| Compound | Symmetry | System | Method | Remark | Result | measured |
|---|---|---|---|---|---|---|
| Ag2LiGaF6 | Fm-3m | on the lattice of K2LiGaF6 | HSE06+BSE | - | binding energy of the lowest direct exciton 1.858 eV; refractive index at 589 nm with excitons 1.674 | - |
| La2Br4ICl | Amm2 | at 2 GPa | HSE06+BSE | doubtful | binding energy of the lowest direct exciton 0.637 eV; refractive index at 589 nm with excitons 2.251 | - |
| Ca2Bi2AlBO8 | Cm | - | HSE06+BSE | - | binding energy of the lowest direct exciton 0.643 eV; energy of the lowest bright exciton 3.842 eV; refractive index at 589 nm with excitons 2.193 | - |
| indium vanadate (InVO$_4$) | Cmcm, orthorhombic | - | HSE06+BSE | - | binding energy of the lowest direct exciton 1.066 eV; energy of the lowest bright exciton 3.786 eV; refractive index at 589 nm with excitons 2.099 | - |
| F$_8$SrY$_2$ | C2/m, monoclinic | - | HSE06+BSE | - | binding energy of the lowest direct exciton 1.690 eV; energy of the lowest bright exciton 7.795 eV; refractive index at 589 nm with excitons 1.634 | - |
| PbMnF6 | R-3m | - | G0W0+BSE | - | binding energy of the lowest direct exciton 3.830 eV; refractive index at 589 nm with excitons 1.756 | - |
| h-BN | P63/mmc | +3% shear strain between [0001] and [1-100] | G0W0+BSE | - | binding energy of the lowest direct exciton 0.754 eV; energy of the lowest bright exciton 6.117 eV; refractive index at 589 nm with excitons 2.059 | unstrained BN (3-coordinated, P63/mmc): refractive index 1.952 (at 589 nm, mean over crystal directions); unstrained BN (hexagonal, P63/mmc): exciton binding energy 130 meV |
| InAl3O6 | Cm | - | G0W0+BSE | - | binding energy of the lowest direct exciton 0.675 eV; refractive index at 589 nm with excitons 1.760 | - |
| CaO$_4$Y$_2$ | Fd-3m, cubic | - | HSE06+BSE | - | binding energy of the lowest direct exciton 0.732 eV; refractive index at 589 nm with excitons 1.932 | - |
| Ge$_2$HfO$_8$Ti | Cm, monoclinic | - | HSE06+BSE | - | binding energy of the lowest direct exciton 1.005 eV; energy of the lowest bright exciton 3.865 eV; refractive index at 589 nm with excitons 2.111 | - |
| NaLiSrSiO4 | I-4 | - | G0W0+BSE | - | binding energy of the lowest direct exciton 0.774 eV; energy of the lowest bright exciton 7.473 eV; refractive index at 589 nm with excitons 1.700 | - |
| AuClI$_2$Rb$_4$ | P2/m, monoclinic | - | HSE06+BSE | - | binding energy of the lowest direct exciton 1.490 eV | - |
| Br$_6$GeScTl | P312, trigonal | - | HSE06+BSE | - | binding energy of the lowest direct exciton 0.848 eV; energy of the lowest bright exciton 2.867 eV; refractive index at 589 nm with excitons 2.447 | - |
| BaIKSe | P4/mmm, tetragonal | - | HSE06+BSE | - | binding energy of the lowest direct exciton 0.553 eV; energy of the lowest bright exciton 2.658 eV; refractive index at 589 nm with excitons 2.337 | - |
| CsF$_5$Sr$_2$ | I4/mmm, tetragonal | - | HSE06+BSE | - | binding energy of the lowest direct exciton 1.338 eV; energy of the lowest bright exciton 6.585 eV; refractive index at 589 nm with excitons 1.541 | - |
| BeCN$_2$ | I-42d, tetragonal | at 6 GPa | G0W0+BSE | - | binding energy of the lowest direct exciton 1.019 eV; energy of the lowest bright exciton 5.835 eV; refractive index at 589 nm with excitons 1.962 | - |
| Cl$_6$HgNa$_2$Pb | R3, rhombohedral | - | HSE06+BSE | - | binding energy of the lowest direct exciton 0.892 eV; energy of the lowest bright exciton 2.841 eV; refractive index at 589 nm with excitons 2.215 | - |
| rubidium potassium aluminum fluoride (Rb2KAlF6) | #164 | - | HSE06+BSE | - | binding energy of the lowest direct exciton 1.885 eV; energy of the lowest bright exciton 5.788 eV; refractive index at 589 nm with excitons 1.372 | - |
| LaAsO4 | I41/a | - | HSE06+BSE | doubtful | binding energy of the lowest direct exciton 0.896 eV; energy of the lowest bright exciton 5.581 eV; refractive index at 589 nm with excitons 1.886 | - |
| C$_2$N$_2$S$_2$Sn | P-1, triclinic | - | HSE06+BSE | - | binding energy of the lowest direct exciton 0.549 eV; energy of the lowest bright exciton 2.710 eV; refractive index at 589 nm with excitons 2.683 | - |
| H$_4$KPt$_2$Rb$_3$ | P-4m2, tetragonal | - | HSE06+BSE | - | binding energy of the lowest direct exciton 1.319 eV; energy of the lowest bright exciton 1.781 eV | - |
| sinoite (disilicon dinitride oxide) | - | -1% uniaxial strain along [001] | HSE06+BSE | - | binding energy of the lowest direct exciton 0.518 eV; refractive index at 589 nm with excitons 1.869 | unstrained Si2N2O (sinoite, Cmc21): refractive index 1.85 (at 589 nm, greatest principal value) |
| CsRbH2I4 | I422 | - | HSE06+BSE | - | binding energy of the lowest direct exciton 0.822 eV; energy of the lowest bright exciton 3.896 eV; refractive index at 589 nm with excitons 2.129 | - |
| CaO$_6$TeTi | P312, trigonal | - | HSE06+BSE | - | binding energy of the lowest direct exciton 1.177 eV; energy of the lowest bright exciton 3.399 eV; refractive index at 589 nm with excitons 2.084 | - |
| boron monoselenide (BSe) | Fmm2, orthorhombic | - | HSE06+BSE | - | binding energy of the lowest direct exciton 0.307 eV; energy of the lowest bright exciton 3.661 eV; refractive index at 589 nm with excitons 2.770 | - |
| Sr2Si3GeO10 | P-1 | - | HSE06+BSE | - | binding energy of the lowest direct exciton 0.924 eV; refractive index at 589 nm with excitons 1.876 | - |
| AuF$_6$Na | R-3m, rhombohedral | at 1.5 GPa | HSE06+BSE | - | binding energy of the lowest direct exciton 4.002 eV; energy of the lowest bright exciton 3.570 eV | - |
| I$_2$MgZn | P6$_3$/mmc, hexagonal | - | HSE06+BSE | - | binding energy of the lowest direct exciton 0.736 eV; energy of the lowest bright exciton 2.093 eV | - |
| LiAg3In2Cl6 | C2 | - | HSE06+BSE | - | binding energy of the lowest direct exciton 0.595 eV; refractive index at 589 nm with excitons 2.302 | - |
| LuO$_6$SbTi | P312, trigonal | - | HSE06+BSE | doubtful | binding energy of the lowest direct exciton 0.916 eV; energy of the lowest bright exciton 3.690 eV; refractive index at 589 nm with excitons 2.162 | - |
| CaHfO$_6$Sb$_2$ | R3, rhombohedral | on the lattice of CaSb2TiO6 | HSE06+BSE | - | binding energy of the lowest direct exciton 0.402 eV; energy of the lowest bright exciton 3.731 eV; refractive index at 589 nm with excitons 2.426 | - |
| RbH | P63/mmc | - | HSE06+BSE | - | binding energy of the lowest direct exciton 0.795 eV; energy of the lowest bright exciton 2.978 eV; refractive index at 589 nm with excitons 2.036 | - |